Calculated properties

V4Ru5Ir (space group No. 12), 193Ir Mössbauer parameters; DFT-r2SCAN; quadrupole splitting (Ir): -1.99 mm/s; field gradient Vzz (Ir): -12.4 ×10²¹ V/m²; field gradient's asymmetry (Ir): 0.52
ScIrAl2 (space group No. 63), 193Ir Mössbauer parameters; DFT-r2SCAN; quadrupole splitting (Ir): -1.19 mm/s; field gradient Vzz (Ir): -7.75 ×10²¹ V/m²; field gradient's asymmetry (Ir): 0.03
Rh2AuZn8 (space group No. 12), 197Au Mössbauer parameters; DFT-r2SCAN; quadrupole splitting (Au): -1.08 mm/s; field gradient Vzz (Au): -10.0 ×10²¹ V/m²; field gradient's asymmetry (Au): 0.30
AuSn5As4 (space group I4/mmm), 197Au Mössbauer spectrum; DFT-r2SCAN; quadrupole splitting (Au): -0.16 mm/s
ZrIrPtIn (space group No. 119), 193Ir Mössbauer parameters; DFT-r2SCAN; quadrupole splitting (Ir): -2.22 mm/s; field gradient Vzz (Ir): -14.4 ×10²¹ V/m²; field gradient's asymmetry (Ir): 0.00
Ca2CoRh2Ir2B4 (space group Fmmm), 193Ir Mössbauer spectrum; DFT-r2SCAN; quadrupole splitting (Ir): 5.04 mm/s; field gradient Vzz (Ir): 31.8 ×10²¹ V/m²; field gradient's asymmetry (Ir): 0.41
LaAuGa2 (space group No. 63), 197Au Mössbauer parameters; DFT-r2SCAN; quadrupole splitting (Au): 0.19 mm/s; field gradient Vzz (Au): 1.74 ×10²¹ V/m²; field gradient's asymmetry (Au): 0.20
La2Au6Zn (space group No. 164), 197Au Mössbauer parameters; DFT-r2SCAN; quadrupole splitting (Au): -1.08 mm/s; field gradient Vzz (Au): -9.70 ×10²¹ V/m²; field gradient's asymmetry (Au): 0.54
Ti2Ni2Ir2GaAl (space group No. 115), 193Ir Mössbauer parameters; DFT-r2SCAN; quadrupole splitting (Ir): -1.41 mm/s; field gradient Vzz (Ir): -9.02 ×10²¹ V/m²; field gradient's asymmetry (Ir): 0.27
Li7IrO6 (space group No. 146), 193Ir Mössbauer parameters; DFT-r2SCAN; quadrupole splitting (Ir): 3.97 mm/s; field gradient Vzz (Ir): 25.6 ×10²¹ V/m²; field gradient's asymmetry (Ir): 0.20
Pd12AuSn3 (space group No. 123), 197Au Mössbauer parameters; DFT-r2SCAN; quadrupole splitting (Au): 0.24 mm/s; field gradient Vzz (Au): 2.24 ×10²¹ V/m²; field gradient's asymmetry (Au): 0.00
BaSr2IrO5 (space group Immm), 193Ir Mössbauer spectrum; DFT-r2SCAN; quadrupole splitting (Ir): 2.69 mm/s; field gradient Vzz (Ir): 17.4 ×10²¹ V/m²; field gradient's asymmetry (Ir): 0.16
AgIrS2 (space group No. 11), 193Ir Mössbauer parameters; DFT-r2SCAN; quadrupole splitting (Ir): 2.13 mm/s; field gradient Vzz (Ir): 13.8 ×10²¹ V/m²; field gradient's asymmetry (Ir): 0.01
Na2Tl2IrO6 (space group No. 12), 193Ir Mössbauer parameters; DFT-r2SCAN; quadrupole splitting (Ir): 2.19 mm/s; field gradient Vzz (Ir): 13.9 ×10²¹ V/m²; field gradient's asymmetry (Ir): 0.37
MgAuZn (space group I4mm), 197Au Mössbauer spectrum; DFT-r2SCAN; quadrupole splitting (Au): -1.66 mm/s; field gradient Vzz (Au): -15.7 ×10²¹ V/m²; field gradient's asymmetry (Au): 0.00
Pd3AuGa (space group No. 2), 197Au Mössbauer parameters; DFT-r2SCAN; quadrupole splitting (Au): 0.88 mm/s; field gradient Vzz (Au): 7.22 ×10²¹ V/m²; field gradient's asymmetry (Au): 0.97
Bi2PdAuO6 (space group No. 14), 197Au Mössbauer parameters; DFT-r2SCAN; quadrupole splitting (Au): -1.44 mm/s; field gradient Vzz (Au): -12.2 ×10²¹ V/m²; field gradient's asymmetry (Au): 0.86
La4IrPt (space group No. 12), 193Ir Mössbauer parameters; DFT-r2SCAN; quadrupole splitting (Ir): -6.35 mm/s; field gradient Vzz (Ir): -37.7 ×10²¹ V/m²; field gradient's asymmetry (Ir): 0.75
Ba2AgAu6Ga (space group No. 166), 197Au Mössbauer parameters; DFT-r2SCAN; quadrupole splitting (Au): -2.76 mm/s; field gradient Vzz (Au): -25.7 ×10²¹ V/m²; field gradient's asymmetry (Au): 0.30
Co6IrPt (space group P-6m2), 193Ir Mössbauer spectrum; DFT-r2SCAN; quadrupole splitting (Ir): -0.13 mm/s; field gradient Vzz (Ir): -0.83 ×10²¹ V/m²; field gradient's asymmetry (Ir): 0.00
Y2Au2Bi (space group No. 127), 197Au Mössbauer parameters; r2SCAN+rVV10; quadrupole splitting (Au): 1.30 mm/s; field gradient Vzz (Au): 11.3 ×10²¹ V/m²; field gradient's asymmetry (Au): 0.70
Mg8Ag2Au (space group No. 12), 197Au Mössbauer parameters; DFT-r2SCAN; quadrupole splitting (Au): 1.17 mm/s; field gradient Vzz (Au): 10.0 ×10²¹ V/m²; field gradient's asymmetry (Au): 0.80
Ag3AuIn2 (space group No. 65), 197Au Mössbauer parameters; DFT-r2SCAN; quadrupole splitting (Au): -0.42 mm/s; field gradient Vzz (Au): -3.86 ×10²¹ V/m²; field gradient's asymmetry (Au): 0.42
K4Au2BiAs (space group No. 38), 197Au Mössbauer parameters; r2SCAN+rVV10; quadrupole splitting (Au): -4.95 mm/s; field gradient Vzz (Au): -46.6 ×10²¹ V/m²; field gradient's asymmetry (Au): 0.09